Computed values

Compound; Case; Theory; Remark; Shortest bond length O-Al [Å]; Longest bond length O-Al [Å]
pristine am-Al2O3 surface; "surface O atom (bonded to 3 Al; 1.3 Å below the adsorbate-free surface's top heavy atom) beside intact adsorbed pyridine, coverage = 0.90/nm2"; r2SCAN+rVV10; "one small patch, and a learned potential made the glass; a bond of the surface opens"; 1.72; 2.03